Calculated properties

Calculations on an O atom (neighbours Ga at 1.84 Å (which has 4 O), Zn at 1.98 Å (4 O), Zn at 2.15 Å (4 O), In at 2.20 Å (5 O)) in amorphous InGaZnO<sub>4</sub> generated with a cooling rate of 270 K/ps (no defects, quench #2, broadening = 1 eV, energy calibrated to expt. ZnO peak) with r²SCAN with half a core hole (remark: such values missed their lab check; a learned potential made the glass) yield a rising-edge energy at 0.25 Mb in the O K-edge absorption spectrum of 532.14 eV, a centroid energy of the O K-edge absorption spectrum between 528 and 548 eV of 539.09 eV, an oxygen K-edge absorption peak energy (1st of 4 peaks) of 534.4 eV, a photon energy of O K-edge absorption peak 2 of 4 of 538.3 eV, a photon energy at the 3rd of 4 O K-edge absorption maxima of 543.6 eV and a photon energy of the 4th of 4 absorption maxima at the oxygen K edge of 547.3 eV. With LAK with a full core hole on r²SCAN geometries, we obtain for an O atom (of a hydroxyl; neighbours Ga at 1.86 Å (which has 4 O), Ga at 1.96 Å (5 O); H at 0.994 Å; 0.99 Å from the defect) at interstitial H (charge +1; as a hydroxyl; nearest metals Ga at 2.4 Å, Ga at 2.5 Å, Ga at 2.6 Å, Ga at 2.7 Å and Ga at 3.2 Å) in a-Ga<sub>2</sub>O<sub>3</sub> (broadening width 1 eV, energies corrected to reproduce the experimental peak in ZnO) (remark: such values missed their lab check; a learned potential made the glass) a rising-edge energy at 0.25 Mb in the O K-edge absorption spectrum of 534.32 eV, a centroid energy of the O K-edge absorption spectrum between 528 and 548 eV of 539.72 eV, an oxygen K-edge absorption peak energy (1st of 2 peaks) of 536.1 eV and a photon energy of O K-edge absorption peak 2 of 2 of 539.1 eV. Calculations on an O atom (neighbours Ga at 1.85 Å (which has 4 O), Ga at 1.87 Å (4 O), Zn at 2.02 Å (4 O)) in amorphous multicomponent oxide with In, Ga and Zn cations in a mole ratio of 1:3:2 (defect-free, quenched sample 1, rearranged to a lower-energy structure, broadened by 1 eV, energy axis aligned to the experimental ZnO peak) with r²SCAN with a full core hole (remark: such values missed their lab check; a learned potential made the glass) yield a rising-edge energy at 0.25 Mb in the O K-edge absorption spectrum of 532.73 eV, a centroid energy of the O K-edge absorption spectrum between 528 and 548 eV of 538.42 eV, an oxygen K-edge absorption peak energy (1st of 2 peaks) of 535.3 eV and a photon energy of O K-edge absorption peak 2 of 2 of 543.9 eV. With r²SCAN with half a core hole, we obtain for an O atom (neighbours In at 2.10 Å (which has 5 O), In at 2.20 Å (6 O), In at 2.24 Å (6 O), In at 2.27 Å (5 O)) in a-In<sub>2</sub>O<sub>3</sub> (no defects, quench #2, broadening = 1 eV, energy calibrated to expt. ZnO peak) (remark: such values missed their lab check; a learned potential made the glass) a rising-edge energy at 0.25 Mb in the O K-edge absorption spectrum of 531.70 eV, a centroid energy of the O K-edge absorption spectrum between 528 and 548 eV of 537.91 eV, an oxygen K-edge absorption peak energy (1st of 2 peaks) of 533.9 eV and a photon energy of O K-edge absorption peak 2 of 2 of 538.8 eV. Calculations on an O atom (neighbours Ga at 1.83 Å (which has 4 O), Zn at 1.96 Å (5 O), In at 2.14 Å (5 O)) in amorphous In-Ga-Zn oxide (In:Ga:Zn = 1:2:1) (defect-free, quenched sample 3, 1 eV broadening, energy scale calibrated to ZnO's measured peak) with LAK with a full core hole on r²SCAN geometries (remark: such values missed their lab check; a learned potential made the glass) yield a rising-edge energy at 0.25 Mb in the O K-edge absorption spectrum of 531.99 eV, a centroid energy of the O K-edge absorption spectrum between 528 and 548 eV of 538.51 eV, an oxygen K-edge absorption peak energy (1st of 4 peaks) of 534.1 eV, a photon energy of O K-edge absorption peak 2 of 4 of 536.8 eV, a photon energy at the 3rd of 4 O K-edge absorption maxima of 539.9 eV and a photon energy of the 4th of 4 absorption maxima at the oxygen K edge of 542.5 eV. Calculations on an O atom (neighbours Ga at 1.90 Å (which has 4 O), Zn at 1.96 Å (3 O), Zn at 2.08 Å (4 O), In at 2.26 Å (5 O); 2.98 Å from the defect) at an O vacancy (charge +2; the missing O was bonded to 1 In and 2 Zn; nearest metals Zn at 2.2 Å, In at 2.6 Å, Zn at 2.9 Å, Zn at 3.2 Å and In at 3.2 Å) in amorphous multicomponent oxide with In, Ga and Zn cations in a mole ratio of 3:1:2 (broadening width 1 eV, energies corrected to reproduce the experimental peak in ZnO) with LAK with a full core hole on r²SCAN geometries (remark: such values missed their lab check; a learned potential made the glass) yield a rising-edge energy at 0.25 Mb in the O K-edge absorption spectrum of 532.43 eV, a centroid energy of the O K-edge absorption spectrum between 528 and 548 eV of 538.20 eV, an oxygen K-edge absorption peak energy (1st of 2 peaks) of 533.8 eV and a photon energy of O K-edge absorption peak 2 of 2 of 536.9 eV. Calculations on an O atom (neighbours Zn at 1.98 Å (which has 4 O), Zn at 2.03 Å (4 O), In at 2.15 Å (5 O), In at 2.28 Å (4 O); 2.82 Å from the defect) at an O vacancy (charge 0; the missing O was bonded to 2 In and 2 Zn; nearest metals In at 2.1 Å, Zn at 2.1 Å, Zn at 2.6 Å, In at 3.2 Å and In at 3.5 Å) in amorphous In-Ga-Zn oxide (In:Ga:Zn = 4:2:3) (1 eV broadening, energy scale calibrated to ZnO's measured peak) with LAK with a full core hole on r²SCAN geometries (remark: such values missed their lab check; a learned potential made the glass; it may ionize in a larger cell; includes a lasting rearrangement of the glass) yield a rising-edge energy at 0.25 Mb in the O K-edge absorption spectrum of 530.93 eV, a centroid energy of the O K-edge absorption spectrum between 528 and 548 eV of 538.14 eV, an oxygen K-edge absorption peak energy (1st of 2 peaks) of 535.0 eV and a photon energy of O K-edge absorption peak 2 of 2 of 538.1 eV. With r²SCAN with a full core hole, we obtain for an O atom (neighbours Ga at 1.83 Å (which has 4 O), Ga at 1.86 Å (3 O), Zn at 1.93 Å (4 O); 2.71 Å from the defect) at an O vacancy (charge 0; the missing O was bonded to 3 In and 1 Ga; nearest metals Ga at 1.8 Å, In at 2.0 Å, In at 2.4 Å, In at 2.5 Å and Ga at 3.5 Å) in amorphous multicomponent oxide with In, Ga and Zn cations in a mole ratio of 2:1:2 (broadening width 1 eV, energies corrected to reproduce the experimental peak in ZnO) (remark: such values missed their lab check; a learned potential made the glass) a rising-edge energy at 0.25 Mb in the O K-edge absorption spectrum of 532.38 eV, a centroid energy of the O K-edge absorption spectrum between 528 and 548 eV of 539.17 eV, an oxygen K-edge absorption peak energy (1st of 4 peaks) of 534.7 eV, a photon energy of O K-edge absorption peak 2 of 4 of 538.4 eV, a photon energy at the 3rd of 4 O K-edge absorption maxima of 540.4 eV and a photon energy of the 4th of 4 absorption maxima at the oxygen K edge of 543.7 eV.